DFT results

| Formula | Space group | System | Functional | Result |
|---|---|---|---|---|
| tetragonal SrSiAs2 | I-42d | - | HSE | a 7.084 Å; length of lattice vector c 8.098 Å; mass density 4.340 g/cm³; average nearest-neighbor distance 2.543 Å; minimum atomic pair distance r_min 2.344 Å |
| Ti2WCuAl8 | Amm2 | Ga substituting for Al (next to 8 Al, 1 Cu, 2 Ti and 1 W), 1 in 24 | r²SCAN | substitution energy E_sub 0.1 eV |
| orthorhombic BaSrIrO4 | Cmcm | - | r²SCAN | calculated energy gap 0.0 eV |
| Y2SnC | P63/mmc | - | GGA-PBEsol | density of states within about 0.2 eV of the Fermi energy 0.399 states/eV per atom; Voigt–Reuss–Hill shear modulus 51.57 GPa; polycrystalline Young's modulus (Hill) 128.5 GPa; c11 151.6 GPa; c12 51.55 GPa; c13 47.96 GPa |